Simulation summary

HISS run on δ-Pd2Al3 (P-3m1) finished: density of states within about 0.4 eV of the Fermi level = 0.192 states/eV per atom
DFT (LDA) run on Mn6BGe2 (P31m), neutral manganese antisite on the germanium site, supercell size: 27 atoms, reference: pure elements (remark: doubtful: it includes the strain energy of another functional's geometry) finished: defect formation energy = 2.75 eV
TASK run on LiBa2Sr2Bi3O12 (Fmmm) finished: mean electron mass = 0.41 electron masses
r2SCAN-L run on Pd4Si (Fdd2), silicon-site germanium, 12.5% Ge doping (remark: doubtful: the cells may differ in a second way, such as a distortion that only some of them made, so their differences needn't come from the stated change) finished: density of states within about 0.4 eV of the Fermi level = 0.466 states/eV per atom
DFT (r2SCAN) run on Ti2BN (Cmcm), (001) surface, 4.5 Å film finished: mean distance to the nearest neighbour = 1.935 Å, distance between the film's outermost nuclei = 3.177 Å, shortest distance between two atoms = 1.745 Å
DFT-PBEsol run on B11 TiAg (P4/nmm), Na substituting for Ti, 1 in 16 finished: density of states within about 0.4 eV of the Fermi level = 0.668 states/eV per atom
PET-OMAD-S (machine-learned potential) run on Ga2Se2Te (I4_1md), tellurium-site tin, sublattice concentration 1/8 finished: substitution energy = 1.60 eV
DFT (r2SCAN) run on BaAgF5 (P-1), fluorine-site oxygen (site 2 of 5), sublattice concentration 1/20 finished: net spin moment of the cell = 1 μB, largest spin moment on one atom = 0.871 μB
hybrid DFT (HSE06) run on BaAl2Ti2O8 (P-3), (10-11) surface, 12.3-Å-thick slab finished: calculated band gap = 5.78 eV
DFT (r2SCAN) run on Ta2V2GeSi (P4mm), germanium-site antimony, sublattice concentration 1/4 finished: substitution energy = 1.74 eV
hybrid DFT (HSE06) run on BaMgCu2 (R-3m), (11-20) surface, 4.5 Å film (remark: doubtful) finished: density of states within about 0.2 eV of the Fermi level = 0.332 states/eV per atom
DFT (r2SCAN) run on CdMgO2 (P1) finished: lattice constant a = 3.367 Å, lattice constant b = 5.868 Å, lattice constant c = 5.963 Å, density = 5.038 g/cm³, mean distance to the nearest neighbour = 2.024 Å, mean distance from Mg to its 4 nearest neighbours = 1.977 Å
DFT-PBEsol run on PtPdTeSe3 (Pc), (010) surface, 6.0-Å-thick slab finished: calculated band gap = 0.00 eV
hybrid DFT (HSE06) run on ScAuO3 (Cmmm), neutral scandium antisite on the gold site (site 1 of 2), supercell size: 30 atoms, reference: pure elements (remark: doubtful: it includes the strain energy of another functional's geometry) finished: defect formation energy = -9.73 eV
hybrid DFT (HSE06) run on Y3Cu4Si4 (C2/m), copper-site cobalt, sublattice concentration 1/12 (remark: doubtful) finished: substitution energy = -0.20 eV
PET-OMat-S (machine-learned potential) run on Ge3Si (C2), silicon-site aluminum (next to 3 Ge and 1 Si), sublattice concentration 1/6 finished: substitution energy = 0.05 eV
DFT-PBEsol run on Ca6S5 (C2/m), (010) surface, 6.0 Å film finished: ionization potential = 3.45 eV
DFT (r2SCAN) run on CuAl2Se4 (P-42m), neutral vacancy on the selenium sublattice, supercell size: 28 atoms, reference: pure elements finished: defect formation energy = 1.76 eV
hybrid DFT (HSE06) run on Nb4O5 (P4_2/nmc) finished: density of states within about 0.4 eV of the Fermi level = 0.166 states/eV per atom
r2SCAN+SOC run on Pd4AuIn (C2/m) (remark: doubtful: it includes the strain energy of another functional's geometry) finished: energy of formation = -0.36 eV per atom
hybrid DFT (HSE06) run on BaMgCu (P4/nmm) finished: density of states within about 0.4 eV of the Fermi level = 0.616 states/eV per atom
DFT (r2SCAN) run on Ag2CuInS4 (I-4), (100) surface, 8.4-Å-thick slab finished: work function = 5.37 eV
PBEsol+SOC run on Ba2PrSbO6 (R-3), (10-10) surface, 3.5-Å-thick slab finished: surface energy = 0.93 J/m²
DFT (r2SCAN) run on Hf3Fe2Cu (P4/mmm), (110) surface, 8.7-Å-thick slab finished: mean distance to the nearest neighbour = 2.593 Å, distance between the film's outermost nuclei = 6.745 Å, shortest distance between two atoms = 2.482 Å